First-principles data

Task: estimate the r2SCAN+rVV10 result for hexagonal WY6Te2 in P-62m.
Answer: B_0 60 GPa

Task: estimate the DFT-r2SCAN result for tetragonal Ni2ZrSc2 in P4/mbm.
Answer: avg. Bader charge (Sc) 1.46 e, avg. Bader charge (Zr) 0.58 e and avg. Bader charge (Ni) -1.75 e

Q: What does DFT-r2SCAN give for Cu2ZnSiTeSe3 in Cm?
A: The B/G is 2.22, the P-wave velocity V_P is 4.45 km/s, the transverse wave speed c_T is 2.36 km/s, the average sound speed v_avg is 2.64 km/s, the θ_Debye is 279 K and the minimum phonon thermal conductivity is 0.64 W/(m K).

Q: What does DFT-r2SCAN give for tetragonal CrSiSe2F in P4/mmm?
A: The chromium 3d density of states at the Fermi energy per eV per chromium atom is 0.90, the silicon 3p density of states at the Fermi energy per eV per silicon atom is 0.17, the selenium 4p density of states at the Fermi energy per eV per selenium atom is 0.45 and the fluorine 2p density of states at the Fermi energy per eV per fluorine atom is 0.032.

Q: What does DFT-r2SCAN give for tetragonal Al3Cu2Ru in P4/mmm?
A: The occupation n_4d per Ru atom is 7.7, the centre of gravity of the occupied Ru 4d states with respect to the Fermi energy is -2.61 eV, the occupation n_3d per Cu atom is 9.7, the centre of gravity of the occupied Cu 3d states with respect to the Fermi energy is -4.10 eV, the occupation n_3p per Al atom is 2.3 and the centre of gravity of the occupied Al 3p states with respect to the Fermi energy is -4.36 eV.

Q: What does DFT-r2SCAN give for trigonal Cu2UP2 in P-3m1?
A: The volume is 17 Å³ per atom.

Q: What does DFT-r2SCAN give for monoclinic Al2WTa in Pm?
A: The volume-normalised absorption cross-section of a small spherical particle in water over 400–700 nm is 10 μm²/μm³ and the volume-normalised absorption cross-section of a small spherical particle in water over 700–1350 nm is 4.5 μm²/μm³.

Task: estimate the r2SCAN+U result for orthorhombic VZrRbF7 in Cmcm.
Answer: Weiss temperature θ_W -5.5 K